According to DD-RSH-CAM, Ag_Hf in HZO (P2_1) (chemically ordered alloy) (remark: less sure for a partly filled d or f shell) has an E(-2/-3) - E_VBM of 3.28 eV and an E_CBM - E(-2/-3) of 3.44 eV.
At the DD-r²SCAN level, Co_Ga in monoclinic gallium oxide (Ga site in a shell of 6 O, mean radius 2.00 Å, charge states +1 and 0 with net moments of 1 μB and 0 μB respectively) (remark: the spin is unsure; a lower electronic state was found) shows an E(+1/0) - E_VBM of 1.40 eV and a donor ionization energy (+1/0) of 4.14 eV.
According to DD-RSH-CAM, Li_Sc in ScAl7N8 (Cm) (chemically ordered alloy) (remark: the carriers may be the host's own; a charge may not be stable) has an E(+4/+3) - E_VBM of 0.41 eV, an E_CBM - E(+4/+3) of 5.59 eV, an E(+3/+1) - E_VBM of 0.92 eV, an E_CBM - E(+3/+1) of 5.09 eV, an E(+1/0) - E_VBM of 1.36 eV and a donor ionization energy (+1/0) of 4.65 eV.
At the DD-r²SCAN level, Zn_Si in zinc-blende SiGe (chemically ordered alloy, total spin moment of 2 μ_B in the 0 charge state and 1 μ_B in the -1 charge state) (remark: the spin is unsure; depends on the cell's size) shows an acceptor ionization energy (0/-1) of 0.18 eV and an E_CBM - E(0/-1) of 0.92 eV.
At the r2SCAN level, the (Mg_Ga–Ca_Ga) defect complex in wurtzite gallium nitride (lowest-energy structure taken separately for each charge) (remark: the pair may not be bound; not checked against measurements) shows an E(-1/-2) - E_VBM of 0.86 eV, a shift per unit pressure of the (-1/-2) defect level measured from the valence band edge, E_T − E_V of 5 meV/GPa and a ∂(E_CBM − ε(-1/-2))/∂P of 31 meV/GPa.
At the r2SCAN level, Ge on Si's site next to Hf on Si's site in β-Si3N4 (P63/m) (in its lowest form at each charge) (remark: the pair may not be bound; its two charges lie on unlike sites or axes; not checked against measurements) shows an E(0/-2) - E_VBM of 3.68 eV, a shift per unit pressure of the (0/-2) defect level measured from the valence band edge, E_T − E_V of 1 meV/GPa and a ∂(E_CBM − ε(0/-2))/∂P of 13 meV/GPa.
At the HSE06 level, Zr_Se defect in a free-standing 2H-WSe2 monolayer (remark: a charge is only barely stable; such values missed their lab check) shows an E(+1/0) - E_VBM of 0.13 eV, a donor ionization energy (+1/0) of 1.95 eV and a (+1/0) transition level referenced to vacuum of -5.34 eV.
At the rev-vdW-DF2 level, an adatom of In on free-standing monolayer 1T-ZrSe2 (remark: a shallow level, mostly set by the cell's size; depends on the cell's size; such values missed their lab check) shows an E(+1/0) - E_VBM of 0.29 eV, a donor ionization energy (+1/0) of 0.17 eV and a (+1/0) transition level referenced to vacuum of -5.47 eV.
According to G₀W₀@r²SCAN + r²SCAN relaxation energies, Pd_i in GaAl7N8 (Cm) (chemically ordered alloy) (remark: a lower state may be missing; not converged with the cell's size; less sure for a partly filled d or f shell; the host's gap may be too narrow; not checked against measurements) has an E(+1/0) - E_VBM of 2.13 eV and an acceptor ionization energy (0/-1) of 5.09 eV.
According to HSE06, Ni_i in cubic scandium oxide (remark: a lower state may be missing; less sure for a partly filled d or f shell; a charge may not be stable; the host's gap may be too narrow; this method missed its lab check) has an E(+3/+2) - E_VBM of 0.40 eV and an E_CBM - E(+3/+2) of 5.31 eV.
According to HSE06, the (Si_Hf–Nb_Hf) defect complex in monoclinic hafnium oxide (P2_1/c) (lowest-energy structure taken separately for each charge) (remark: its two charges lie on unlike sites or axes; not checked against measurements) has an acceptor ionization energy (0/-1) of 4.43 eV, a shift per unit pressure of the (0/-1) defect level measured from the valence band edge, E_T − E_V of -20 meV/GPa and a ∂(E_CBM − ε(0/-1))/∂P of 21 meV/GPa.
According to HSE06, Au_Al in YAl3N4 (Cm) (ordered compound, not a random alloy, Wyckoff site 2a, 4 × N at d_avg = 1.96 Å) (remark: spin-orbit coupling matters here, and is left out; less sure for a partly filled d or f shell; a charge may not be stable; the carriers may be the host's own; the host's gap may be too narrow) has an E(+4/+3) - E_VBM of 0.28 eV and an E_CBM - E(+4/+3) of 3.45 eV.
At the PBEsol on r²SCAN geometries level, an extra Ag atom in amorphous Si3N4 (mean over cells' lowest sites) (remark: not checked against measurements; a learned potential made the glass; the guest binds to a flaw of the glass in some cells; charge or spin leaves the guest in some cells; inside a band) shows an E(+2/+1) - E_VBM of -0.52 eV.
According to r²SCAN with HSE06 band edges, Ti_Ga in Ga3AlP4 (P-43m) (chemically ordered alloy) (remark: less sure for a partly filled d or f shell; this method missed its lab check) has an E(+1/0) - E_VBM of 0.93 eV, a donor ionization energy (+1/0) of 1.36 eV, an acceptor ionization energy (0/-1) of 1.75 eV and an E_CBM - E(0/-1) of 0.54 eV.
According to HSE06, free-standing puckered SnS ML with Si at one Sn site (remark: the defect holds the carrier little better than the perfect sheet does; the same atoms are lower as another defect; one charge is never the lowest in HSE06 (negative U); such values missed their lab check) has an acceptor ionization energy (0/-1) of 2.37 eV, an E_CBM - E(0/-1) of -0.14 eV and a (0/-1) transition level referenced to vacuum of -2.84 eV.
At the HSE06 level, interstitial Pd in 1T-HfS2 (P-3m1) (remark: a lower state may be missing; less sure for a partly filled d or f shell; a charge may not be stable; this method missed its lab check) shows an E(+2/+1) - E_VBM of 0.60 eV, an E_CBM - E(+2/+1) of 1.26 eV, an E(+1/0) - E_VBM of 0.76 eV and a donor ionization energy (+1/0) of 1.10 eV.
At the DD-RSH-CAM level, Au_Mg in Mg3CdTe4 (P-43m) (chemically ordered alloy) (remark: spin-orbit coupling matters here, and is left out; less sure for a partly filled d or f shell; a charge may not be stable; this method missed its lab check) shows an E(+3/+1) - E_VBM of 0.21 eV and an E_CBM - E(+3/+1) of 3.14 eV.
At the HSE06 level, Ru_i in lead zirconate (Pbam) (remark: a lower state may be missing; less sure for a partly filled d or f shell; the host's gap is unsure; this method missed its lab check) shows an E(+4/+3) - E_VBM of 1.21 eV, an E_CBM - E(+4/+3) of 2.71 eV, an E(+3/+2) - E_VBM of 1.52 eV, an E_CBM - E(+3/+2) of 2.41 eV, an E(+2/+1) - E_VBM of 2.09 eV and an E_CBM - E(+2/+1) of 1.84 eV.
At the HISS level, B_N in c-boron nitride (total magnetic moment 1 μB for q = +1 and 2 μB for q = 0) (remark: the spin is unsure; this method missed its lab check) shows an E(+1/0) - E_VBM of 1.71 eV and a donor ionization energy (+1/0) of 4.94 eV.
According to r2SCAN, the (Ti_Mg–Na_Mg) defect complex in magnesium oxide (Fm-3m) (lowest-energy structure taken separately for each charge) (remark: not checked against measurements) has an E(+1/0) - E_VBM of 3.03 eV, a shift per unit pressure of the (+1/0) defect level measured from the valence band edge, E_T − E_V of 2 meV/GPa and a ∂(E_CBM − ε(+1/0))/∂P of 59 meV/GPa.
According to r²SCAN with HSE06 band edges, Mn_i in hafnium silicate (I4_1/amd) (remark: a lower state may be missing; less sure for a partly filled d or f shell; an unsure finite-size correction; the host's gap may be too narrow) has an E(+4/+3) - E_VBM of 1.09 eV, an E_CBM - E(+4/+3) of 6.16 eV, an E(+3/+2) - E_VBM of 2.09 eV and an E_CBM - E(+3/+2) of 5.16 eV.
According to HSE06, C on Si's site next to interstitial F in diamond cubic Si (Fd-3m) (net spin 1 μB at charge 0 and 0 μB at charge -1, in a metastable form at charge -1) (remark: one charge is never the lowest (negative U); one charge would lose its carrier to a band) has an acceptor ionization energy (0/-1) of 1.23 eV and an E_CBM - E(0/-1) of -0.09 eV.
According to DD-r²SCAN, the (F_O–Al_Si) defect complex in zirconium silicate (I4_1/amd) (lowest-energy structure taken separately for each charge) (remark: not checked against measurements) has an acceptor ionization energy (0/-1) of 6.86 eV, a shift per unit pressure of the (0/-1) defect level measured from the valence band edge, E_T − E_V of 32 meV/GPa and a ∂(E_CBM − ε(0/-1))/∂P of -5 meV/GPa.
According to HSE06, the (V_Ga–S_As) defect complex in CuAu-I ordered InGaAs2 (atomically ordered alloy, global-minimum geometry for each charge state q) (remark: not checked against measurements) has an acceptor ionization energy (0/-1) of 0.07 eV, a shift per unit pressure of the (0/-1) defect level measured from the valence band edge, E_T − E_V of -40 meV/GPa and a ∂(E_CBM − ε(0/-1))/∂P of 144 meV/GPa.